formula & system & method & remark & E_seg at the most stable site, relative to a bulk CuAl2 interstitial site (negative = bound) [eV] \\
\hline
interstitial B at the (211) twin boundary in θ-CuAl2 & area per solute atom of 0.74 nm² & PBEsol & not checked against measurements & -0.64 \\